Calculated properties

compound	symmetry	method	formation energy [eV atom⁻¹]
Zr2SnC MAX phase	P6_3/mmc	RPBE	-0.77
PdH	Fm-3m	r2SCAN+rVV10	-0.08